| formula | symmetry | system | theory | result |
|---|---|---|---|---|
| Au3 Ba2 Pd1 Zn4 | No. 115 | neutral vacancy on the gold sublattice (V_Au) (4-fold site), supercell size: 30 atoms | HSE | density of states within about 0.4 eV of the Fermi level 0.399 states/eV per atom |
| MoP2 | Cmc21 | Ag substituting for Mo, 12.5% Ag | HSE | density of states within about 0.4 eV of the Fermi level 0.165 states/eV per atom |
| Ag2 Al1 Pd3 | No. 12 | substitutional cadmium on the aluminum site (Cd_Al), 1/6 substitution | GGA-PBEsol | density of states within about 0.4 eV of the Fermi level 0.263 states/eV per atom |
| Cr3 Fe1 Nb2 | No. 166 | substitutional tungsten on the niobium site (W_Nb), 1/8 substitution | GGA-PBEsol | density of states within about 0.4 eV of the Fermi level 1.301 states/eV per atom; spin polarisation near the Fermi level 4.54 %; net spin moment of the cell 6.053 μB; largest spin moment on one atom 0.980 μB |
| C4 Ge1 Si4 Sn1 | No. 8 | substitutional aluminum on the germanium site (Al_Ge), 1/5 substitution | HSE12s | density of states within about 0.4 eV of the Fermi level 0.076 states/eV per atom |
| MoAl5 | C2/c | - | r²SCAN | density of states within about 0.4 eV of the Fermi level 0.252 states/eV per atom |
| alpha′-Ag3In | No. 221 | substitutional lithium on the indium site (Li_In), 1/8 substitution | GGA-PBEsol | density of states within about 0.4 eV of the Fermi level 0.287 states/eV per atom |
| Cu | No. 12 | substitutional platinum impurity (Pt_Cu) (site 1 of 2), 1/27 substitution | HSE | density of states within about 0.4 eV of the Fermi level 0.203 states/eV per atom |